Computed values

1. Cu(110) + 5.6 Br/nm² (adsorbed on the bare surface), reaction HBr(g) → Br(surface) + 1/2 H2(g), surface area of 0.72 nm² per cell: rev-vdW-DF2//r²SCAN+rVV10 (remark: r2SCAN+rVV10 missed its lab check) mean energy of reaction for building up this coverage from zero -1.62 eV
2. initially bare, fully dehydroxylated (siloxane-bridged) α-quartz SiO2(0001) after loss of 0.7 O/nm² and uptake of 2 F per O lost, reaction O(surface) + F2(g) → 2 F(surface) + 1/2 O2(g), surface area of 1.44 nm² per cell: HSE06//r²SCAN+rVV10 (remark: not checked against measurements) mean energy of reaction for building up this coverage from zero -4.93 eV
3. hydroxylated m-HfO2(001) (7.6 bridging OH nm⁻²) after exchange of 7.6 OH nm⁻² for F, reaction OH(surface) + 1/2 F2(g) → F(surface) + 1/2 O2(g) + 1/2 H2(g), surface area of 1.05 nm² per cell: rev-vdW-DF2//r²SCAN+rVV10 (remark: not checked against measurements) mean energy of reaction for building up this coverage from zero -0.63 eV
4. Al(110) + 4.4 S/nm² (adsorbed on the bare surface), reaction 1/2 S2(g) → S(surface), surface area of 0.90 nm² per cell: r²SCAN+rVV10 (remark: this method missed its lab check; a rebuilt layer, which a real surface needn't reach) mean energy of reaction for building up this coverage from zero -2.69 eV, incremental reaction energy, averaged from 2.2 per nm² up to this coverage -2.77 eV
5. Si0.5Ge0.5(100), with OH on each dimer's Si and H on its Ge, on alternate sides of the row, after replacing 2.4 OH per nm² by Cl, reaction OH(surface) + 1/2 Cl2(g) → Cl(surface) + 1/2 O2(g) + 1/2 H2(g), surface area of 1.23 nm² per cell: RPBE//r²SCAN+rVV10 (remark: r2SCAN+rVV10 missed its lab check on metals; one random arrangement of the alloy) mean energy of reaction for building up this coverage from zero 1.21 eV
6. surface formed by adsorbing HF on bare rutile TiO2(110) at an areal density of 7.8 nm⁻², reaction HF(g) → HF(surface, split or whole), surface area of 1.15 nm² per cell: rev-vdW-DF2//r²SCAN+rVV10 (remark: not checked against measurements; a rebuilt layer, which a real surface needn't reach; sensitive to the slab's thickness) mean energy of reaction for building up this coverage from zero -1.10 eV, incremental reaction energy, averaged from 5.2 per nm² up to this coverage -0.65 eV
7. Si(110), with one H on each top Si atom, after replacing 0.8 H per nm² by Br, reaction H(surface) + HBr(g) → Br(surface) + H2(g), 1.25 nm² cell: HSE06//r²SCAN+rVV10 (remark: r2SCAN+rVV10 missed its lab check on metals) mean energy of reaction for building up this coverage from zero -0.65 eV
8. AlN(10-10), with one F on each top Al and one H on each top N, after replacing 1.1 N per nm² by 3 F each, reaction N(surface) + 3/2 F2(g) → 3 F(surface) + 1/2 N2(g), surface area of 0.93 nm² per cell: RPBE//r²SCAN+rVV10 (remark: not checked against measurements; a rebuilt layer, which a real surface needn't reach) mean energy of reaction for building up this coverage from zero -9.26 eV
9. initially bare Ir(111), after adsorbing 1.3 F per nm², reaction 1/2 F2(g) → F(surface), 0.76 nm² cell: r²SCAN+rVV10 (remark: this method missed its lab check) mean energy of reaction for building up this coverage from zero -2.65 eV
10. rearranged form of bare β-Si3N4(0001), after replacing 2 N by 3 O at 2.7 places per nm², reaction 2 N(surface) + 3 H2O(g) → 3 O(surface) + 2 NH3(g), surface area of 1.50 nm² per cell: rev-vdW-DF2//r²SCAN+rVV10 (remark: not checked against measurements; a rebuilt layer, which a real surface needn't reach; its edge-sharing tetrahedra may be unusually reactive) mean energy of reaction for building up this coverage from zero -5.13 eV, incremental reaction energy, averaged from 2.0 per nm² up to this coverage -4.80 eV
11. reconstructed, initially clean β-Ga2O3(010) slab with 2 F substituted for each of 2.9 O atoms per nm², reaction O(surface) + 2 HF(g) → 2 F(surface) + H2O(g), surface area of 1.37 nm² per cell: RPA@PBEsol//r²SCAN+rVV10 (remark: not checked against measurements; a rebuilt layer, which a real surface needn't reach) mean energy of reaction for building up this coverage from zero -2.15 eV
12. Ge(111):H, one H on each top Ge atom, after substituting I for 2.4 H per nm², reaction H(surface) + 1/2 I2(g) → I(surface) + 1/2 H2(g), surface area of 1.25 nm² per cell: HSE06//r²SCAN+rVV10 (remark: r2SCAN+rVV10 missed its lab check on metals) mean energy of reaction for building up this coverage from zero -0.88 eV
13. initially bare wurtzite ZnO(10-10), after adsorbing 1.5 HBr per nm², reaction HBr(g) → HBr(surface, split or whole), 1.34 nm² cell: HSE06//r²SCAN+rVV10 (remark: not checked against measurements) mean energy of reaction for building up this coverage from zero -2.34 eV, incremental reaction energy, averaged from 0.7 per nm² up to this coverage -2.48 eV
14. initially clean α-Al2O3(0001) after 1:2 replacement of oxygen by chlorine (5.1 O nm⁻² replaced), reaction O(surface) + 2 HCl(g) → 2 Cl(surface) + H2O(g), surface area of 1.37 nm² per cell: RPA@PBEsol//r²SCAN+rVV10 (remark: not checked against measurements; a rebuilt layer, which a real surface needn't reach) mean energy of reaction for building up this coverage from zero -0.73 eV
15. clean TiN(100) surface after uptake of 22.4 F atoms/nm², reaction 1/2 F2(g) → F(surface), surface area of 0.71 nm² per cell: RPBE//r²SCAN+rVV10 (remark: not checked against measurements; a rebuilt layer, which a real surface needn't reach; the slab may be too thin) mean energy of reaction for building up this coverage from zero -3.53 eV, incremental reaction energy, averaged from 16.8 per nm² up to this coverage -3.39 eV
16. clean RuAl(110) surface after uptake of 4.0 Cl atoms/nm², reaction HCl(g) → Cl(surface) + 1/2 H2(g), surface area of 1.00 nm² per cell: r²SCAN+rVV10 (remark: this method missed its lab check; r2SCAN+rVV10's magnetism here may be an artefact) mean energy of reaction for building up this coverage from zero -1.60 eV
17. Pt(111) + 3.7 I/nm² (adsorbed on the bare surface), reaction HI(g) → I(surface) + 1/2 H2(g), surface area of 0.80 nm² per cell: rev-vdW-DF2//r²SCAN+rVV10 (remark: r2SCAN+rVV10 missed its lab check; r2SCAN+rVV10's magnetism here may be an artefact) mean energy of reaction for building up this coverage from zero -1.69 eV
18. initially bare Mo(110), after adsorbing 4.8 N per nm², reaction N(g) → N(surface), 0.84 nm² cell: r²SCAN+rVV10 (remark: this method missed its lab check) mean energy of reaction for building up this coverage from zero -6.82 eV
19. 2D MoS2 (one monolayer thick) after swapping 5.7 S atoms per square nanometre for O, reaction S(surface) + 1/2 O2(g) → O(surface) + 1/2 S2(g), surface area of 1.40 nm² per cell: HSE06//r²SCAN+rVV10 (remark: not checked against measurements) mean energy of reaction for building up this coverage from zero -0.15 eV
20. hydroxylated MgO(111) surface (13.1 bridging OH per nm²) after substitution of 3.3 OH per nm² with Cl, reaction OH(surface) + 1/2 Cl2(g) → Cl(surface) + 1/2 O2(g) + 1/2 H2(g), surface area of 0.92 nm² per cell: HSE06//r²SCAN+rVV10 (remark: not checked against measurements) mean energy of reaction for building up this coverage from zero 1.42 eV